First-principles data

The F$_{O}$–Y$_{Al}$ center in sapphire (Al$_2$O$_3$) (0 charge state, S = 1/2, symmetry close to C1) was studied in PBEsol on HSE06 geometries (remark: this charge is never the stable one), where its total aluminum spin population equals 0.33 electrons, its total fluorine spin population equals 0.11 electrons, its total oxygen spin population equals 0.27 electrons and its total yttrium spin population equals 0.29 electrons.